compound, symmetry, system, functional, remark, result
CH₃C(C)NC* on Al/Co-terminated CoAl(110) precovered with 2.2 I*/nm², -, simulation cell of 0.91 nm² in the surface plane, RPBE//rev-vdW-DF2, the same calculation in rev-vdW-DF2 missed its lab check on clean surfaces, "formation energy (against CH4(g), NH3(g) and H2(g)) 5.93 eV"
amorphous In-Ga-Zn oxide (In:Ga:Zn = 5:1:3), -, "Ga atom (bonded to 5 O; to 4 O without the defect; 3.36 Å from the defect) at an O vacancy with one H 2.5 Å away (charge -1; as H on metal; the missing O was bonded to 2 In, 1 Ga and 1 Zn; the metals nearest to the vacant site are In at 1.8 Å, In at 1.9 Å, In at 2.7 Å, In at 3.3 Å and Ga at 3.6 Å)", r²SCAN, "such values missed their lab check; a learned potential made the glass; it may ionize in a larger cell; metals trap two of the electrons, and in HSE06 such forms are almost never as stable as charge +1", quadrupole coupling C_Q of ⁷¹Ga 11.2 MHz; field-gradient asymmetry η 0.89
"fluorinated monoclinic HfO₂(001) surface bearing 7.6 bridging F/nm², after 1.9 O/nm² were each substituted by 2 F", -, "reaction O(surface) + F2(g) → 2 F(surface) + 1/2 O2(g), lateral cell area of 1.05 nm²", r2SCAN+rVV10, "not checked against measurements; a rebuilt layer, which a real surface needn't reach; the starting surface has a lower form", mean reaction energy (from zero up to this coverage) -5.11 eV
alpha-molybdenum(VI) oxide, Pnma, interstitial copper, G0W0@r2SCAN + r2SCAN+rVV10 relaxation energies, a lower state may be missing; less sure for a partly filled d or f shell; the host's gap is unsure; not converged with the cell's size; not checked against measurements, transition level above valence band (+3/+2) 0.25 eV; transition level above valence band (+2/+1) 2.02 eV
Ru(PF₃)₅ on Ru(0001) with 5.0 preadsorbed O atoms per nm², -, simulation cell of 1.59 nm² in the surface plane, rev-vdW-DF2, -, net Bader charge on the adsorbate -0.04 e; work function change on adsorption -0.23 eV; highest harmonic wavenumber of the adsorbate 908 cm-1
monoclinic zirconium dioxide, -, "silver on the zirconium site, charge 0, spin 1/2, about C1 symmetry, nucleus: Zr with 7 O at 2.06 to 2.25 Å, 4.76 Å from the atom with the most spin", HSE, "a lower, rearranged state exists", quadrupole coupling eQVzz/h of ⁹¹Zr -32.4 MHz; field-gradient asymmetry η 0.19; net spin on the atom (in its Voronoi cell) 0.001 electrons; net d spin on the atom (in its PAW sphere) 0.001 electrons
α-aluminum oxide, -, "defect pair of an oxygen-site vacancy and lanthanum on the aluminum site, charge +1, spin 1/2, about C1 symmetry, nucleus: O with 4 Al at 1.81 to 1.98 Å, 1.81 Å from the atom with the most spin", r2SCAN on HSE06 geometries, in a test radical the isotropic part was over 25% off the all-electron value, isotropic ¹⁷O hyperfine coupling a -20.2 MHz; axial ¹⁷O hyperfine coupling b (A∥ = a + 2b) -3.73 MHz
8-formula-unit BaTiO₃ perovskite supercell with 1 Y substituted for Ti and 1 F for O, -, "stress-free P1 cell, most stable ordering found, pseudocubic frame with a ≤ b ≤ c, single-domain state at 0 K, strain held fixed", DFT-LDA, "the same calculation in r2SCAN+rVV10 missed its lab check; the cell is polar, so this may be a frozen ferroelectric's response", lowest principal static permittivity 28.6; highest principal static permittivity 57.8
niobium trialuminide, I4/mmm, "nitrogen interstitial migration, N surrounded by 3 Al and 1 Nb at the rate-determining saddle point for three-dimensional diffusion", r²SCAN, "rough, from a coarse k-mesh", relaxation volume 11.4 Å³
near-interfacial O_i defect in an a-Al₂O₃/a-SiO₂ stack, -, "0.3 Å into the amorphous SiO2 from interface 2, bonded to 1 Al + 1 O + 1 Si at charge 0, bonded to 3 Al at charge -2", HSE, one site in one model; its depth differs with its charge; this method missed its lab check, effective correlation energy U (charge -1) -0.58 eV
one Zr atom on free-standing monolayer 1H-MoSe2 with one Se vacancy in the upper face, -, "where it lands from above, in a periodic sheet of 80 atoms", HSE06+rVV10 on r2SCAN+rVV10 geometries, -, highest filled level relative to the vacuum (on the atom's side) -5.42 eV; lowest empty level relative to the vacuum (on the atom's side) -3.64 eV
gas-phase dissociative electron attachment e⁻ + VO(OEt)3 → V(OEt)3 + O⁻, -, -, PBE0-D3(BJ)//ωB97X-D3(BJ), not checked against measurements, thermochemical threshold energy at 0 K 4.54 eV